An In atom (with a share of the trapped electrons; neighbours O at 2.08, 2.12 and 2.22 Å; nearest metal In at 2.79 Å; 1.71 Å from the defect) at an O vacancy (charge 0; the missing O was bonded to 3 In and 1 Ga; nearest metals In at 1.7 Å, In at 2.0 Å, Ga at 2.2 Å, In at 2.7 Å and Ga at 3.3 Å) in amorphous ternary oxide containing indium and gallium in a mole ratio of 2 to 1 was studied in HSE06 on r2SCAN geometries (remark: such values missed their lab check, which had only other elements; a learned potential made the glass; includes a lasting rearrangement of the glass; the sign means little, as η is near 1), where its C_Q(¹¹⁵In) equals 313 MHz and its EFG asymmetry parameter η equals 0.87.
The etch step (*Si)2(*SiH)SiH + H2O2(g) → (*Si)2SiH(OH) + *SiH(OH) (H2O2 breaking the Si-Si dimer bond; biaxially strained by +2%) on Si(100)-(2×1), with one H on each dimer atom (1.23 nm² cell) was studied in r2SCAN+rVV10, where its ZPE correction to the reaction energy (separated reactants → product) equals 0.07 eV.
Al3 Zr4 in P6/mmm, no. 191 (stoichiometric crystal) was studied in RPBE + transition-state theory with r2SCAN vibrations (remark: the same calculation in r2SCAN missed its lab check on diffusion in compounds; leaves out a mechanism that could be faster; a lower path may exist), where its E_a of Zr net-transport diffusivity (not tracer) at 300 °C, ⊥ c equals 4.41 eV, its log10 of the mass-transport (not tracer) diffusion coefficient of Zr in cm²/s at 100 °C in the basal plane equals -59.8, its log10 of the mass-transport (not tracer) diffusion coefficient of Zr in cm²/s at 300 °C in the basal plane equals -39.0 and its log10 of the mass-transport (not tracer) diffusion coefficient of Zr in cm²/s at 400 °C in the basal plane equals -33.2.
Within r2SCAN+rVV10, one H2O molecule in non-crystalline Sc2O3 (at one cell's lowest site, centred 2.3 Å from the nearest atom of the undisturbed glass, closest contact H to O 1.46 Å, at rest) (remark: a learned potential made the glass; for the intact gas, which may also react with the glass) is found to have a net charge of the molecule from Bader analysis of -0.10 e, a maximum bond length in the molecule of 1.048 angstrom, a maximum atomic displacement of the glass of 0.24 angstrom and an E_strain (glass) of 0.60 eV.
Within r2SCAN+rVV10, the etch step (*N)3SiF + HF(g) → (*N)2SiF2 + *NH (HF breaking the Si-N back bond) on F/NH-terminated a-Si3N4 (4.3 F/nm², 4.3 NH/nm²) (at the Si that starts bonded to F at 1.58, N at 1.73, N at 1.77 and N at 1.80 Å, whose 1.80 Å bond breaks, 1.16 nm² cell) (remark: one patch of a glass that a learned potential made; one site of one small amorphous model; the surface is metastable, as it has a lower form) is found to have a ZPE correction to the activation energy from the adsorbed state of -0.07 eV, a zero-point energy difference, transition state minus isolated reactants of 0.01 eV and a ZPE correction to E_ads (before reaction) of 0.07 eV.
Within r2SCAN + Boltzmann transport with electron-phonon scattering, Ag1 Al1 Li2 in F-43m, no. 216 (remark: this method missed its lab check) is found to have an electron-phonon resistivity ρ_e-ph at T = 295 K of 6.62 uOhm cm and an electron mean free path λ at 295 K, from the ρλ product and the phonon-limited resistivity of 13.4 nm.
Within r2SCAN+rVV10 with HSE06 band edges, P on N's site in h-BN in P63/mmc (remark: a charge may not be stable) is found to have a q_min (lowest stable charge state) of -2 e.
Within DFT (LDA), a bilayer of WSSe (Se-W-S from the bottom) on WSe2 sliding from AbA BcB to AbA CaC stacking (sites lettered from the bottom, anions in capitals, strained to a common lattice) (remark: not checked against measurements) is found to have a max. interlayer shear stress (initial stacking AbA CaC) of 536 MPa.